Computed values

compound; system; method; remark; binding energy (positive if bound) relative to interstitial H 7.0 Å into the 4H-SiC (Fermi level at the VBM of 4H-SiC) [eV]
Si vacancy with added H near the interface of SiO2 on the polar faces of 4H-SiC; distance from interface 1 3.2 Å, within 4H-SiC, (0001) Si-face in contact with SiO2; HSE; "one site in one model; the defect moves or rebonds away from this site; the passivant doesn't stay bonded at the defect; not checked against measurements"; 1.05